DFT (r2SCAN) gives CuPt₄S₈ (copper platinum sulfide) [R-3m] a field gradient Vzz (Cu) of 1.38 ×10²¹ V/m², a field gradient's asymmetry (Cu) of 0.00, a quadrupole coupling size (Cu) of 7.34 MHz and a highest NQR line (Cu) of 3.67 MHz.
DFT (r2SCAN) gives Zr2Ir3Al [P63/mmc] a permittivity at 633 nm (ε1) of -1.6 and a permittivity at 633 nm (ε2) of 22.
DFT (r2SCAN) gives Ag3(NO3)2(SCN) [P-1] a nearest neighbours (C–N) of 1.17 Å, a nearest neighbours (N–O) of 1.24 Å, a nearest neighbours (C–S) of 1.65 Å, a nearest neighbours (Ag–N) of 2.26 Å, a nearest neighbours (Ag–O) of 2.37 Å and a nearest neighbours (Ag–S) of 2.58 Å.
r2SCAN+U gives MnGaIrO6 [C2/c] a bulk over shear modulus of 1.78, a longitudinal sound speed of 5.97 km/s, a transverse sound speed of 3.38 km/s, a mean sound speed of 3.76 km/s, a Debye temperature of 515 K and a minimum lattice thermal conductivity of 1.5 W/(m K).
r2SCAN+U predicts that Ca₂CoF₆ (calcium cobalt fluoride) [P2₁/c] has an elastic constant (C46) of 3.7 GPa.
DFT (r2SCAN) predicts that Y2Cu2In3 [C2/m] has a volume of 21.4 Å³/atom.
r2SCAN+U+rVV10 predicts that CsCdVCl₆ (cesium cadmium vanadium chloride) [C2] has an electron density of states mass of 11 m_e, an effective density of conduction states at 300 K of 9.1e+20 per cm³, a distance to the next conduction band of its spin of 1.18 eV, a hole mass of 16 m_e, a hole density of states mass of 8.8 m_e and an effective density of valence states at 300 K of 6.6e+20 per cm³.
r2SCAN+rVV10 gives SiBiP [Cc] a mean Bader charge (Si) of 1.46 e, a mean Bader charge (Bi) of 0.11 e and a mean Bader charge (P) of -1.57 e.
DFT (r2SCAN) predicts that YIrH₃ (yttrium iridium hydride) [Cmcm] has a permittivity at 633 nm (ε1) of 7.5 and a permittivity at 633 nm (ε2) of 3.0.
DFT (r2SCAN) gives Na₄P₂S₆ [C2/m] a hole mass (along b) of 0.76 m_e, a hole mass (at 24° from the normal to the bc plane) of 3.5 m_e and a hole mass (at 24° from c) of 7.4 m_e.
DFT (r2SCAN) gives the V-W-Mo compound VW₂Mo₃ [Cmmm] a states at the Fermi level of 0.45 per eV per atom.
DFT (r2SCAN) predicts that Sc2MnAlC [P4/mmm] has a mean Bader charge (Sc) of 1.53 e, a mean Bader charge (Mn) of 0.32 e, a mean Bader charge (Al) of -1.33 e and a mean Bader charge (C) of -2.05 e.
r2SCAN+rVV10 gives KInSn₂Br₆ (potassium indium tin bromide) [C2/c] a mean Bader basin volume (K) of 21.8 Å³, a mean Bader basin volume (In) of 30.5 Å³, a mean Bader basin volume (Sn) of 24.8 Å³ and a mean Bader basin volume (Br) of 37.7 Å³.
DFT (r2SCAN) gives MgNi₃B (magnesium nickel boride) [Pm-3m] a formation energy of -0.23 eV/atom.
r2SCAN with spin–orbit coupling predicts that Ra₂YO₃Cl [P4/nmm] has a valence spin splitting of 0.00 meV, a valence spin splitting coefficient α of 0.00 eV Å, a conduction spin splitting of 0.00 meV and a conduction spin splitting coefficient α of 0.00 eV Å.
DFT (r2SCAN) predicts that FeCu5 [C2/m] has a net magnetic moment of 0.00 μB/atom.
hybrid DFT (HSE06) gives FrRbSO₄ [P3m1] a computed band gap of 6.37 eV.
DFT (r2SCAN) gives Cs₃MgF₅ (cesium magnesium fluoride) [I4/mcm] a distance to the next valence band of 0.00 eV.
DFT (r2SCAN) gives the Li-Ag-Al compound LiAgAl [P3m1] a reflectance (450 nm) of 61 %, a reflectance (550 nm) of 52 %, a reflectance (633 nm) of 53 % and a reflectance (650 nm) of 52 %.
r2SCAN+rVV10 predicts that NaGeVSe₃ [P2₁/m] has a mean Bader basin volume (Na) of 9.5 Å³, a mean Bader basin volume (Ge) of 20.3 Å³, a mean Bader basin volume (V) of 10.7 Å³ and a mean Bader basin volume (Se) of 32.0 Å³.
DFT (r2SCAN) predicts that LaCo₂BC [Cmcm] has a states at the Fermi level per eV per atom of its element (La 5d) of 0.33, a states at the Fermi level per eV per atom of its element (La 4f) of 0.062, a states at the Fermi level per eV per atom of its element (Co 3d) of 0.95, a states at the Fermi level per eV per atom of its element (B 2p) of 0.29 and a states at the Fermi level per eV per atom of its element (C 2p) of 0.24.
DFT (r2SCAN) predicts that the Y-Rh-Al compound Y₂Rh₂Al [C2/c] has a colour CIELAB (L*) of 76, a colour CIELAB (a*) of 1, a colour CIELAB (b*) of 1 and a colour CIELAB (C*) of 1.
r2SCAN+U predicts that Ca₂LaMoO₆ (calcium lanthanum molybdenum oxide) [P-1] has a largest spin moment within a sphere of 0.53 μB.
DFT (r2SCAN) predicts that SrAu2Sn2 [I4/mmm] has an electrons per atom (filled shells, Au 5d) of 9.7, a band centre from the Fermi level (filled shells, Au 5d) of -4.89 eV, an electrons per atom (filled shells, Sn 5s) of 1.6, a band centre from the Fermi level (filled shells, Sn 5s) of -7.61 eV, an electrons per atom (filled shells, Sn 5p) of 3.2 and a band centre from the Fermi level (filled shells, Sn 5p) of -3.09 eV.
r2SCAN+rVV10 gives CH₃N₂ORb [Pbca] an electrons per atom (filled shells, N 2p) of 4.2, a band centre from the valence band top (filled shells, N 2p) of -3.70 eV, an electrons per atom (filled shells, H 1s) of 0.5 and a band centre from the valence band top (filled shells, H 1s) of -7.21 eV.
DFT (r2SCAN) predicts that the Hf-Co-Pt compound Hf₂Co₂Pt [P4/mbm] has a formation energy of -0.55 eV/atom.
DFT (r2SCAN) gives Lu₂Si₂O₇ [P4₃2₁2] a bulk modulus of 171 GPa.
hybrid DFT (HSE06) gives BaVAsO₆ [P312] a computed least direct gap of 2.93 eV and a computed band gap with spin-orbit coupling of 2.92 eV.
DFT (r2SCAN) predicts that La₂Fe₅B₄ (lanthanum iron boride) [Fmmm] has a volume of 12.8 Å³/atom.
r2SCAN+rVV10 shifted to the HSE06 gap predicts that Tl₂AcNpSe₄ (thallium actinium neptunium selenide) [P2/m] has a refractive index at long wavelengths of 2.64, an electronic permittivity of 6.97, a refractive index at 589 nm of 3.04, a birefringence at long wavelengths of 0.108, a birefringence at 589 nm of 0.623 and an onset of direct absorption at 1 per μm of 2.19 eV.
r2SCAN+rVV10 shifted to the HSE06 gap predicts that Tl2CuNbS4 [Fddd] has a computed onset above band gap of 0.54 eV, an onset of direct absorption at 10 per μm of 3.14 eV, a direct absorption at 589 nm of 0.00 per μm and an efficiency of an ideal solar cell 0.5 μm thick by direct absorption of 6.8 %.
DFT (r2SCAN) predicts that CaLaMg₂Ge₂ (calcium lanthanum magnesium germanide) [P-3m1] has a bulk modulus of 53 GPa.